Calculated properties

Task: estimate the hybrid DFT (HSE06) result for Cu on the Cd site (Cu_Cd) (site 2 of 2) in ZnMgCd2Te4 [I-4] (1 in 8) (remark: doubtful).
Answer: net spin moment of the cell 1 μB

Task: estimate the revPBE result for Mn substituting for Ga (site 1 of 2) in InGa2N3 [P63mc] (1 in 12) (remark: doubtful: the moment doesn't fit the electron count, so bands are partly filled on this k-mesh).
Answer: net spin moment of the cell 3.876 μB and largest spin moment on one atom 3.602 μB

Task: estimate the DFT (LDA) result for Al on the Ge site (Al_Ge) in GeSi2O6 [C2] (1 in 4) (remark: doubtful).
Answer: net spin moment of the cell 0.000 μB and largest spin moment on one atom 0.000 μB

Q: What does DFT (r2SCAN) give for Hg on the In site (Hg_In) in Al2ScIn3N6 [P31m] (1 in 9)?
A: The net spin moment of the cell is 1 μB and the largest spin moment on one atom is 0.206 μB.

Q: What does DFT (r2SCAN) give for a neutral Mg vacancy in cubic perovskite RbMgF3 [Pm-3m] (40-atom cell)?
A: The net spin moment of the cell is 2 μB and the largest spin moment on one atom is 0.212 μB.

Task: estimate the DFT-PBEsol result for Ga substituting for Hf in GeHfO4 [F-43m] (1 in 4).
Answer: net spin moment of the cell 1 μB and largest spin moment on one atom 0.179 μB

Q: What does DFT (r2SCAN) give for Hf on the Nb site (Hf_Nb) (site 2 of 2) in Nb2YLaO8 [C2] (1 in 4)?
A: The net spin moment of the cell is 0.999 μB and the largest spin moment on one atom is 0.199 μB.

Task: estimate the DFT (LDA) result for Ge on the P site (Ge_P) in wurtzite indium(III) phosphide (25% Ge) (remark: doubtful).
Answer: net spin moment of the cell 0.184 μB and largest spin moment on one atom 0.066 μB

Q: What does hybrid DFT (HSE06) give for Mn substituting for In in InAs [P3m1] (1 in 18)?
A: The net spin moment of the cell is 4 μB and the largest spin moment on one atom is 4.182 μB.

Q: What does DFT-PBEsol give for a neutral In vacancy (V_In) (site 3 of 3) in AlIn3N4 [P3m1] (32-atom cell) (remark: doubtful: the moment doesn't fit the electron count, so bands are partly filled on this k-mesh)?
A: The net spin moment of the cell is 2.816 μB and the largest spin moment on one atom is 0.463 μB.

Task: estimate the DFT-PBE result for a neutral Ti vacancy (V_Ti) in columbite titania (24-atom cell).
Answer: net spin moment of the cell 4 μB and largest spin moment on one atom 0.561 μB

Task: estimate the vdW-DF-cx result for a neutral Al vacancy (site 2 of 4) in Al4Se3S [P3m1] (32-atom cell) (remark: doubtful: the moment doesn't fit the electron count, so bands are partly filled on this k-mesh).
Answer: net spin moment of the cell 0.556 μB and largest spin moment on one atom 0.051 μB

Q: What does DFT-PBEsol give for a neutral Hf vacancy (V_Hf) (site 2 of 2) in Hf2SnSiO8 [Imm2] (24-atom cell)?
A: The net spin moment of the cell is 3.943 μB and the largest spin moment on one atom is 0.516 μB.

Q: What does DFT-PBE give for N substituting for O in ZnCr2O4 [I41/amd] (1 in 16)?
A: The net spin moment of the cell is 1.001 μB and the largest spin moment on one atom is 2.754 μB.

Task: estimate the DFT-PBEsol result for P substituting for O (site 1 of 2) in GaAlO3 [R32] (1 in 24).
Answer: net spin moment of the cell 1 μB and largest spin moment on one atom 0.322 μB

Q: What does PBE+D3 give for the neutral Cd self-interstitial (Cd_i) in Cd3SSeTe [P3m1] (24-atom cell)?
A: The net spin moment of the cell is 0.000 μB and the largest spin moment on one atom is 0.000 μB.

Q: What does DFT-PBEsol give for V substituting for Ti in dolomite-type BaB2TiO6 [R-3] (1 in 4)?
A: The net spin moment of the cell is 0.999 μB and the largest spin moment on one atom is 0.937 μB.

Task: estimate the DFT-PBE result for C on the N site (C_N) (site 5 of 6) in AlGaN2 [P3m1] (16.7% C) (remark: doubtful).
Answer: net spin moment of the cell 0.210 μB and largest spin moment on one atom 0.097 μB

Q: What does AM05 give for a neutral Ge vacancy (V_Ge) (site 1 of 2) in Ge5SiN8 [I-4] (28-atom cell)?
A: The net spin moment of the cell is 4 μB and the largest spin moment on one atom is 0.673 μB.

Q: What does DFT-PBEsol give for a neutral Ti vacancy (V_Ti) in TiGeO4 [Cmmm] (24-atom cell) (remark: doubtful: the moment doesn't fit the electron count, so bands are partly filled on this k-mesh)?
A: The net spin moment of the cell is 3.513 μB and the largest spin moment on one atom is 0.584 μB.

Task: estimate the DFT-PBEsol result for Ge on the N site (Ge_N) in a sheet of BN (boron nitride) (1 in 16).
Answer: net spin moment of the cell 1 μB and largest spin moment on one atom 0.340 μB

Task: estimate the rev-vdW-DF2 result for a neutral Ag vacancy (V_Ag) in AgCrS2 (silver chromium disulfide) [R3m] (28-atom cell).
Answer: net spin moment of the cell 20 μB and largest spin moment on one atom 2.817 μB

Task: estimate the DFT-PBE result for a neutral Cs interstitial in CsCl-type CsH [Pm-3m] (32-atom cell).
Answer: net spin moment of the cell 0.955 μB and largest spin moment on one atom 0.036 μB

Task: estimate the DFT-PBE result for a neutral Al vacancy (V_Al) in AlGaP2 [Pmn21] (32-atom cell) (remark: doubtful: the moment doesn't fit the electron count, so bands are partly filled on this k-mesh).
Answer: net spin moment of the cell 1.889 μB and largest spin moment on one atom 0.196 μB

Task: estimate the DFT-PBE result for a neutral Ge vacancy (V_Ge) (site 1 of 2) in Ge3Si3N8 [C2] (28-atom cell).
Answer: net spin moment of the cell 4 μB

Task: estimate the DFT-PBE result for N on the O site (N_O) in rhombohedral barium titanium oxide [R3m] (16.7% N).
Answer: net spin moment of the cell 1 μB and largest spin moment on one atom 0.536 μB

Task: estimate the TPSS result for Ge on the N site (Ge_N) (next to 3 Al and 1 In) in Al3InSc2N6 [P31m] (1 in 18).
Answer: net spin moment of the cell 1 μB and largest spin moment on one atom 0.276 μB

Task: estimate the AM05 result for P on the O site (P_O) (next to 1 Cu and 3 Ga) in Ga2CuInO4 [P-6m2] (1 in 16) (remark: doubtful).
Answer: net spin moment of the cell 0.373 μB and largest spin moment on one atom 0.081 μB

Task: estimate the DFT (LDA) result for Zn on the Al site (Zn_Al) in CsAlO2 (caesium aluminate) [Fd-3m] (1 in 8).
Answer: net spin moment of the cell 1 μB and largest spin moment on one atom 0.151 μB

Task: estimate the DFT (r2SCAN) result for a neutral Co-on-Sb antisite defect (Co_Sb) in TiCoSb (titanium cobalt antimonide) [R3m] (under -2% of biaxial strain in the (111) plane (on the ordered crystal's own axes), 24-atom cell) (remark: doubtful).
Answer: net spin moment of the cell 4 μB

Q: What does DFT-PBE give for a neutral Al vacancy (V_Al) in Al3GaMg2O8 [R-3m] (28-atom cell)?
A: The net spin moment of the cell is 3.001 μB and the largest spin moment on one atom is 0.447 μB.

Q: What does DFT-PBEsol give for a neutral Al vacancy (V_Al) (4-fold site) in theta-aluminium oxide [C2/m] (30-atom cell)?
A: The net spin moment of the cell is 3 μB and the largest spin moment on one atom is 0.613 μB.